Compound; Space group; Theory; Width of the photon-energy range with hyperbolic dispersion [eV]; ⟨ε2^inter⟩ (800–2500 nm)
BaNi4P2; R-3m, no. 166; r²SCAN; 0.00; 20
CaPd3Pt2; P6/mmm, no. 191; r²SCAN; 0.00; 42
La2Cu4Sn3Ge; P-4m2, no. 115; r²SCAN; 0.00; 29
Pd3Bi2Se; C2/c, no. 15; r²SCAN; 0.00; 62